DFT results

[r2SCAN] V3Fe2 [P4/mmm]: mean ε2 over 800–2500 nm (interband only, no Drude term) = 43